Calculated properties

According to DFT-r2SCAN, a Ga atom (bonded to 4 O; 2.12 Å from the defect) at an O vacancy (charge +2; the missing O was bonded to 1 In and 2 Ga; nearest metals Ga at 2.1 Å, Ga at 2.3 Å, In at 2.4 Å, Ga at 3.1 Å and Ga at 3.2 Å) in amorphous In-Ga oxide (In:Ga = 1:5) (remark: not checked against measurements; a learned potential made the glass; includes a lasting rearrangement of the glass; without the cell's charged background, about 0.2 eV higher per unit of positive charge; with the core hole its sign may differ) has an initial-state Ga 1s core-level binding energy shift relative to the Ga average in the defect-free film of 0.27 eV and an initial-state Ga 1s core-level binding energy shift relative to the same atom in the defect-free structure of 0.39 eV.

According to DFT-r2SCAN, a Ga atom (bonded to 4 O; 3.90 Å from the defect) at an O vacancy (charge +2; the missing O was bonded to 3 Ga; nearest metals Ga at 1.6 Å, Ga at 2.0 Å, Ga at 2.1 Å, Ga at 3.6 Å and Ga at 3.6 Å) in amorphous Ga2O3 (remark: not checked against measurements; a learned potential made the glass; includes a lasting rearrangement of the glass; without the cell's charged background, about 0.2 eV higher per unit of positive charge; with the core hole its sign may differ) has an initial-state Ga 1s core-level binding energy shift relative to the Ga average in the defect-free film of 0.57 eV and an initial-state Ga 1s core-level binding energy shift relative to the same atom in the defect-free structure of 0.01 eV.

According to DFT-r2SCAN, a Ga atom (bonded to 5 O; 3.55 Å from the defect) at an O vacancy (charge 0; the missing O was bonded to 1 Ga and 2 Zn; nearest metals Ga at 1.5 Å, Zn at 1.6 Å, Zn at 2.5 Å, Ga at 3.2 Å and Ga at 3.5 Å) in a-Ga-Zn-O (cation ratio Ga:Zn = 5:1) (remark: not checked against measurements; a learned potential made the glass; with the core hole its sign may differ) has an initial-state Ga 1s core-level binding energy shift relative to the Ga average in the defect-free film of -0.61 eV and an initial-state Ga 1s core-level binding energy shift relative to the same atom in the defect-free structure of -0.07 eV.

According to DFT-r2SCAN, a Ga atom (bonded to 4 O; 3.16 Å from the defect) at interstitial H (charge +1; as a hydroxyl; nearest metals Zn at 2.4 Å, In at 2.6 Å, Zn at 2.8 Å, Ga at 3.2 Å and Ga at 3.4 Å) in In-Ga-Zn oxide (amorphous, 3:2:1 metal atomic ratio) (remark: not checked against measurements; a learned potential made the glass; without the cell's charged background, about 0.2 eV higher per unit of positive charge; with the core hole its sign may differ) has an initial-state Ga 1s core-level binding energy shift relative to the Ga average in the defect-free film of -0.20 eV and an initial-state Ga 1s core-level binding energy shift relative to the same atom in the defect-free structure of -0.23 eV.

At the DFT-r2SCAN level, a Ga atom (bonded to 4 O; to 5 O without the defect; 2.55 Å from the defect) at an O vacancy (charge +2; the missing O was bonded to 2 Ga and 1 Zn; nearest metals Zn at 1.7 Å, Ga at 2.2 Å, Ga at 2.6 Å, Ga at 3.1 Å and Zn at 3.1 Å) in a-Ga-Zn-O (cation ratio Ga:Zn = 2:1) (remark: not checked against measurements; a learned potential made the glass; includes a lasting rearrangement of the glass; without the cell's charged background, about 0.2 eV higher per unit of positive charge; with the core hole its sign may differ) shows an initial-state Ga 1s core-level binding energy shift relative to the Ga average in the defect-free film of 0.10 eV and an initial-state Ga 1s core-level binding energy shift relative to the same atom in the defect-free structure of 0.12 eV.

According to DFT-r2SCAN, a Ga atom (bonded to 4 O; to 5 O without the defect; 2.37 Å from the defect) at an O vacancy holding two H (charge +2; as one H on metal and a hydroxyl; the missing O was bonded to 3 In and 1 Ga; nearest metals In at 2.0 Å, In at 2.2 Å, Ga at 2.4 Å, In at 2.8 Å and In at 3.8 Å) in a-In-Ga-O (cation ratio In:Ga = 1:1) (remark: not checked against measurements; a learned potential made the glass; without the cell's charged background, about 0.2 eV higher per unit of positive charge; with the core hole its sign may differ) has an initial-state Ga 1s core-level binding energy shift relative to the Ga average in the defect-free film of 0.43 eV and an initial-state Ga 1s core-level binding energy shift relative to the same atom in the defect-free structure of 0.39 eV.

According to DFT-r2SCAN, a Ga atom (bonded to 4 O; 2.74 Å from the defect) at interstitial H (charge +1; as a hydroxyl; nearest metals Ga at 2.4 Å, Zn at 2.6 Å, Ga at 2.7 Å, Zn at 2.9 Å and Ga at 3.1 Å) in amorphous Ga-Zn oxide (Ga:Zn = 1:1) (remark: not checked against measurements; a learned potential made the glass; without the cell's charged background, about 0.2 eV higher per unit of positive charge; with the core hole its sign may differ) has an initial-state Ga 1s core-level binding energy shift relative to the Ga average in the defect-free film of -0.10 eV and an initial-state Ga 1s core-level binding energy shift relative to the same atom in the defect-free structure of -0.10 eV.